formula, space group, system, method, remark, result
InGaZnO4 in the amorphous phase, -, "In atom (with a share of the trapped electrons; neighbours O at 2.14, 2.18, 2.30 and 2.32 Å; nearest metal Ga at 2.61 Å; 1.52 Å from the defect) at an O vacancy holding one H (charge -1; as H on metal; the missing O was bonded to 1 In, 1 Ga and 1 Zn; nearest metals In at 1.5 Å, Ga at 1.6 Å, Ga at 2.6 Å, Ga at 3.5 Å and Ga at 3.6 Å)", HSE06 ΔSCF on r2SCAN geometries, "not checked against measurements; a learned potential made the glass; the structure isn't a minimum in HSE06; metals trap two of the electrons, and in HSE06 such forms are almost never as stable as charge +1; without the cell's charged background, about 0.2 eV higher per unit of positive charge", core-electron binding energy shift ΔCEBE of In 3d from the In mean in the defect-free film -0.53 eV
"aminated monoclinic HfO2(001), with 3.8 bridging NH2 and 3.8 bridging OH per nm²", -, "reaction N-H* + Hf(NMe2)4 → N-Hf(NMe2)3* + HNMe2 (first ligand exchange), 1.06 nm² cell", transition-state theory on ωB97M-V//r2SCAN+rVV10, r2SCAN+rVV10 missed its lab check on barriers, log10 k_ads→TS (k in s⁻¹) at 100 °C 3.2; log10 k_ads→TS (k in s⁻¹) at 200 °C 5.2; log10 k_ads→TS (k in s⁻¹) at 300 °C 6.5; log10 k_ads→TS (k in s⁻¹) at 400 °C 7.4
isolated system of one neutral sodium atom and one neutral nickel atom, -, "lowest state found, E(AB) − E(A) − E(B)", scalar-relativistic CCSD(T), not checked against measurements, interatomic potential at 1.1 Å 28.56 eV; interatomic potential at 1.2 Å 17.40 eV; interatomic potential at 1.3 Å 10.75 eV; interatomic potential at 1.4 Å 6.725 eV; interatomic potential at 1.5 Å 4.210 eV; interatomic potential at 1.6 Å 2.565 eV
"In-Ga-Zn oxide (amorphous, 2:1:2 metal atomic ratio)", -, "O atom (bonded to 2 In and 1 Zn; 3.43 Å from the defect) at an O vacancy (charge +2; the missing O was bonded to 3 In; nearest metals In at 2.2 Å, In at 2.9 Å, In at 3.0 Å, Zn at 3.1 Å and Ga at 3.6 Å)", r2SCAN, such values missed their lab check; a learned potential made the glass, NQCC C_Q for ¹⁷O 5.21 MHz; EFG tensor asymmetry 0.70
Ni/1T-HfS2 monolayer (single adatom), -, -, PBEsol, the same calculation in r2SCAN+rVV10 missed its lab check on metal adatoms, energy of adsorption from the free atom (negative for stable adsorption) -5.247 eV
Ge-Ge bond oxidation by aqueous H2O2 in wet etching of germanium (modeled as a GeF3-GeH3 cluster), -, "microsolvated by 3 additional H2O, c(etchant) = 1 mol/L, oxidation in multiple steps", PBE0-D3(BJ)/SMD//B3LYP-D4, "this method missed its lab check; the change with temperature is unreliable; B3LYP-D4 and ωB97M-V disagree, so the saddle may be misplaced; ωB97M-V's barriers for Ge and SiGe are far above those from measured etch rates", decadic logarithm of the Eyring–Polanyi rate per bond in s⁻¹ at 80 °C with etchant at 1 mol dm⁻³ -0.8
"one yttrium atom on an unsupported, defect-free monolayer of 1T-SnS2", -, where the atom settles on the sheet, r2SCAN+rVV10, -, net Bader charge of Y 1.84 e; nearest-neighbor Y–S distance 2.56 Å; nearest-neighbor Y–Sn distance 2.92 Å
amorphous gallium zinc oxide with an atomic Ga:Zn ratio of 1:2, -, "Zn atom (bonded to 4 O; 2.51 Å from the defect) at interstitial H (charge +1; as a hydroxyl; nearest metals Zn at 2.5 Å, Zn at 2.5 Å, Zn at 2.5 Å, Zn at 2.9 Å and Ga at 2.9 Å)", LAK on r2SCAN geometries, such values missed their lab check; a learned potential made the glass, nuclear quadrupole coupling constant C_Q of ⁶⁷Zn 30.2 MHz
V_O–2F complex near the a-Al2O3/bixbyite In2O3(001) interface, -, "in bixbyite In2O3, 0.0 Å from interface 1", HISS, one site in one model; not checked against measurements, "passivation energy E_pass relative to F2 molecules at E_F = E_VBM + E_g/2 of bixbyite In2O3 (< 0 if exothermic) -6.96 eV; passivation reaction energy (negative if exothermic) from 2 HF, releasing H2 (Fermi level at mid-gap of bixbyite In2O3) -0.88 eV"
monolayer WS2 on a polar monolayer of CuInP2Se6, -, "2×2 on 1×1 cells, the polar layer strained to fit, the polar layer's dipole towards WS2, which lies on its side with the Cu", HSE06 on r2SCAN+rVV10 geometries, not checked against measurements, valence band maximum relative to the vacuum above (at Γ in the supercell's folded zone) -5.980 eV; layer-projected weight of the valence band maximum (VBM) on layer 1 from the bottom 100 %; layer-projected weight of the valence band maximum (VBM) on layer 2 from the bottom 0.00 %; conduction band minimum relative to the vacuum above (at K in the supercell's folded zone) -3.799 eV; share of the CBM partial charge density in layer 1 from the bottom 0.00 %; share of the CBM partial charge density in layer 2 from the bottom 100 %
O vacancy with added F near the amorphous SiO2/amorphous InGaZnO4 interface (model 2), -, "z = 1.8 Å into amorphous SiO2, with z = 0 at interface 2", HSE06, one site in one model; not checked against measurements, "energy to release F to an interstitial site 5.4 Å into amorphous SiO2, Fermi level at the VBM of amorphous InGaZnO4 2.06 eV; E_bind (> 0 if bound) relative to interstitial F 5.4 Å into amorphous SiO2, E_F at mid-gap (a-InGaZnO4) 3.38 eV; binding energy of F relative to interstitial F at 5.4 Å into the amorphous SiO2, positive for bound, E_F at the a-InGaZnO4 CBM 4.08 eV"
dissociation of adsorbed CH3CH into adsorbed CH3 and CH on Si-terminated ZrSi2(021) (lattice parameters c < a < b), -, -, harmonic transition-state theory on optB88-vdW//rev-vdW-DF2, the same calculation in rev-vdW-DF2 missed its lab check on barriers, "base-10 logarithm of the forward reaction rate constant in s⁻¹ at 200 °C -6.5; base-10 logarithm of the forward reaction rate constant in s⁻¹ at 300 °C -3.1; base-10 logarithm of the forward reaction rate constant in s⁻¹ at 400 °C -0.7; log10 of the site-normalized backward rate constant in s⁻¹ at unit coverages, 300 °C -10.5"
F/α-cristobalite SiO2(101) at a coverage of 4.9 nm⁻², -, "etch step (*O)3SiF + HF(g) + HF(g) → (*O)2SiF2 + *OH + HF(g) (HF breaking the Si-O back bond, with a second HF as the proton's relay), periodic slab with a lateral area of 1.63 nm²", transition-state theory on HSE06-D3(BJ)//r2SCAN+rVV10 with a CCSD(T) cluster correction, r2SCAN+rVV10 missed its lab check on barriers, log10 of the elementary-step rate constant in s⁻¹ from the adsorbed state at T = 25 °C -7.6; log10 of the elementary-step rate constant in s⁻¹ from the adsorbed state at T = 250 °C 0.3; log10 of the elementary-step rate constant in s⁻¹ from the adsorbed state at T = 600 °C 4.4
Heusler Pd2HfAl, "Fm-3m, #225", relaxed using the r2SCAN functional, HSE06, the lattice has imaginary phonons at 295 K in one or more functionals, v_F (Fermi-surface average) 6.18 ×10⁵ m/s
H2(ads) → 2 H(ads) on Rh(211) with 15.0 preadsorbed H atoms per nm², -, simulation cell of 1.07 nm² in the surface plane, rev-vdW-DF2, this method missed its lab check on clean surfaces' barriers; getting through the layer probably has a higher barrier; the top lies below the separated reactants or products, reverse E_a relative to isolated adsorbed products 0.62 eV; TS energy vs. gas-phase reactant -0.11 eV
beta-Si3N4, P63/m, "Sb on N's site, charge -1, spin 1/2, on the N site with 3 Si at a mean 1.74 Å, about Cs symmetry, nucleus: N with 3 Si at 1.76 to 1.77 Å, 2.36 Å from the atom with the most spin", r2SCAN on HSE06 geometries, this charge is never the stable one, e²Qq/h (¹⁴N) -1.46 MHz; local spin population from Voronoi analysis 0.041 electrons
Si32C16O48H32 supercell representing OSG (SiCOH) with one CH2 bridge per three oxygen bridges, -, "one Kr atom, energetically preferred site in one glass model, centered 2.96 Å from the nearest atom of the unperturbed network, closest approach Kr–H at 3.00 Å", r2SCAN+rVV10, not checked against measurements; the glass is a bond-switching model, "gas insertion energy E_ins (w.r.t. the free gas, negative for binding) -0.26 eV; vibrational zero-point contribution to the solution energy E_sol 0.00 eV"
zinc-blende InP, -, "phosphorus self-interstitial, minimum-energy configuration at every charge state", DD-r2SCAN, -, "lowest principal elastic dipole moment at charge 0 (positive sign: defect expands the lattice) 5.8 eV; middle principal value of the elastic dipole tensor P_ij at q = 0 (positive = expands the crystal) 8.8 eV; elastic dipole tensor, max. principal value (q = 0, > 0 for expansion) 16.6 eV"
"thermal atomic layer deposition of RhSi from [RhCl(PF3)2]2 and then SiH3N(CH3)2 on the silicon-terminated RhSi(011) surface (MnP structure, b < a < c)", -, "doses: 10 Pa for 2 s then 100 Pa for 10 s, with 5 s purges", a mean-field microkinetic model on r2SCAN+rVV10//rev-vdW-DF2 (worse than guessing on published processes), "this model missed its lab check; growth from the precursor alone may be false; some by-products' volatility is assumed; saturation is unsure, as dense layers rebuild the surface; no growth of RhSi, with solid SiP favoured; that may be false, as this functional puts deposition too far uphill", net Rh gain per ALD cycle at a substrate temperature of 200 °C 0.00 atoms/nm²; net Si gain per ALD cycle at a substrate temperature of 200 °C 0.00 atoms/nm²
EtSH adsorbed on bare β-Ga2O3(010), -, "coverage 0.73 per nm², reacted: split into C2H5S (on Ga) and H (on O), 1 S-H bond opened", r2SCAN+rVV10, "not checked against measurements; the surface is metastable, as it has a lower form; other products may be lower", reactive adsorption energy from the gas (negative if exothermic) -2.98 eV
tetragonal (P42/nmc) ZrO2 with Ta on 12.5% of the cation sites and N on 6.25% of the anion sites, -, "stress-free, one quasi-random Zr28Ta4O60N4 cell", r2SCAN, not checked against measurements, shortest edge length of the pseudo-cubic unit cell 5.086 Å; second-longest pseudocubic lattice parameter 5.092 Å; longest cell edge in the pseudocubic setting 5.270 Å
boundary of a (10-15) twin in WC (structure type WC), -, -, r2SCAN, not checked against measurements; a lower structure may exist, σ_GB (grain boundary energy) 3.392 J/m²; boundary excess volume V_xs per unit area 0.39 Å
C on the O site of o-Hf0.5Zr0.5O2 sandwiched between TiN(111) electrodes having 5.6 more O per nm², -, "at interface 1, 1.4 Å away from the last atomic plane of the electrode, bonded to 2×Hf and 3×Ti, 6.3×10¹³ cm⁻²", HSE06, one site in one model; run without spin; only its sign was checked against measurements, "change in electron barrier height, ΔΦ_B,n (positive = higher EWF) 0.20 eV"
OOH adsorbed on W(110), -, -, r2SCAN+rVV10//rev-vdW-DF2, "the same calculation in rev-vdW-DF2 missed its lab check; some starts fell apart, so it may be short-lived", formation energy w.r.t. H2O(g) + H2(g) 2.45 eV